Calculated properties

- Cu in Fm-3m, ordered alloy with Nb on 1 of 16 Cu sites, neutral Cu15Nb cell of symmetry Im-3m, in tension along [110], other stresses relaxed: PBEsol (remark: not checked against measurements; earlier instabilities weren't tested) theoretical tensile strength, taken at the first true-stress peak 4.42 GPa, critical engineering strain ε_c at peak tensile stress 6.8 %, relative change in ideal tensile strength (ITS) compared with the undoped material -22.1 %
- NTa in P-6m2, WC structure, under uniaxial tensile stress along [2-1-13]: r²SCAN (remark: this method missed its lab check; in r2SCAN an instability sets in before the peak) theoretical tensile strength, taken at the first true-stress peak 48.8 GPa, ideal strength to Young's modulus ratio 0.079
- NTi in Fm-3m, ordered alloy with iron at a site fraction x = 1/8 on the titanium sublattice, neutral Ti7FeN8 cell of symmetry Fm-3m, in tension along [100], other stresses relaxed: PBEsol (remark: not checked against measurements; earlier instabilities weren't tested; the pure host has one before its peak) theoretical tensile strength, taken at the first true-stress peak 31.9 GPa, critical engineering strain ε_c at peak tensile stress 13.1 %, relative change in ideal tensile strength (ITS) compared with the undoped material -10.1 %
- ZnSe in F-43m, in tension along [111], other stresses relaxed: HSE06 on r2SCAN geometries (remark: the same calculation in r2SCAN missed its lab check) theoretical tensile strength (estimated at the strain of the r2SCAN stress peak) 9.60 GPa
- InP in F-43m, ordered alloy with Ga on 1 of 8 In sites, neutral In7GaP8 cell of symmetry F-43m, in tension along [111], other stresses relaxed: r²SCAN (remark: not checked against measurements; earlier instabilities weren't tested) theoretical tensile strength, taken at the first true-stress peak 11.9 GPa, critical engineering strain ε_c at peak tensile stress 13.8 %, relative change in ideal tensile strength (ITS) compared with the undoped material -5.4 %
- MoSi2 in P6_222, C40 structure, uniaxial tension along [2-1-10], all other stress components relaxed: RPBE (remark: the same calculation in r2SCAN missed its lab check; treated as a metal, though r2SCAN gives it a small gap) theoretical tensile strength, taken at the first true-stress peak 27.8 GPa
- substitutional Hg at the Σ9 (221)[1-10] symmetric tilt grain boundary of fcc Al, 80-site bicrystal (narrowest width 5.6 Å, GBs 14 Å apart) with one Hg per 0.48 nm² of GB, stretched normal to the GB plane at 0 K with the lateral cell vectors frozen: RPBE (remark: not checked against measurements; usually a few % past an instability) ideal tensile strength (maximum normal stress) 6.2 GPa
- ClNa in Fm-3m, tensile axis ∥ [110], all other σ_ij = 0: PBEsol (remark: the same calculation in r2SCAN missed its lab check; in r2SCAN an instability sets in before the peak) theoretical tensile strength, taken at the first true-stress peak 5.23 GPa
- O2Ti in I4_1/amd, anatase, tension in the [110] direction, remaining stresses allowed to relax: RPBE (remark: the same calculation in r2SCAN missed its lab check; in r2SCAN an instability sets in before the peak) theoretical tensile strength, taken at the first true-stress peak 37.8 GPa
- pristine bcc W, 0 K tension perpendicular to (112), fixed in-plane lattice, zero shear, smallest oriented cell, no slip possible: RPBE (remark: not checked against measurements) ideal tensile strength (maximum normal stress) 46.7 GPa
- AlAs in F-43m, tensile axis ∥ [211], all other σ_ij = 0: PBEsol (remark: the same calculation in r2SCAN missed its lab check) theoretical tensile strength, taken at the first true-stress peak 14.9 GPa